Calculated properties

When γ-MoNi₃(0 0 1) (13.2 Å thick film) is calculated with r2SCAN, the ⟨dNN⟩ is 2.461 Å, the slab thickness d between the centres of the outermost atoms is 11.53 Å and the shortest interatomic distance d_min is 2.431 Å.
We ran HISS on monoclinic Ga₄AlAsSb₄(0 1 0) in Cm (4.3 Å thick film) and found that its IP is 5.58 eV.
When monoclinic ScAu₈Ag₂(1 0 0) in C2/m (14.3 Å thick film) is calculated with PET-MAD-S 1.6 (machine-learned potential), the surface energy σ is 1.02 J/m².
When tetragonal MnNi₃Sn₈ in P422 is calculated with MACE-MPA-0 (machine-learned potential), the K0 is 75 GPa.
When C15 NbCr₂ in Fd-3m is calculated with HSE12s, the density of states within about 0.4 eV of the Fermi energy is 0.661 states/eV per atom.
When Mg6In2Ga in P-62m is calculated with HSE06, the computed bandgap energy is 0.00 eV.
We ran PET-OMAD-S (machine-learned potential) on rhombohedral Cs₂Rb₂HgBi₂ in R-3m and found that its ΔEf is -0.40 eV atom⁻¹.
We ran r2SCAN on a substitutional manganese impurity at the iron site (next to 4 Fe and 4 Si) in D03 Fe₃Si (Mn doping level: 16.7%) (remark: doubtful: the cells may differ in a second way, such as a distortion that only some of them made, so their differences needn't come from the stated change) and found that its density of states within about 0.4 eV of the Fermi energy is 0.617 states/eV per atom, its near-EF spin polarization is -28.74 % and its net spin magnetisation per cell is 14.37 Bohr magnetons.
When the neutral bromine vacancy (3-fold site) in tetragonal Rb₂PoBr₆ in I4/m (periodic cell with 36 atoms) is calculated with HSE06 (remark: doubtful), the computed largest eigenvalue gap in the neighborhood of the Fermi level is 1.463 eV.
When tetragonal Sr₂Pd₄ZnSi₃ in P-4m2 is calculated with r2SCAN, the density of states within about 0.4 eV of the Fermi energy is 0.484 states/eV per atom.
When SrPbAl2O6 in Fm-3m is calculated with PBEsol, the ΔEf is -2.28 eV atom⁻¹.
We ran PBEsol on a neutral Ag vacancy (site 1 of 5) in Ag14InSn in P4/mmm (32-atom cell, from the pure elements) and found that its defect formation enthalpy ΔHf is 0.98 eV.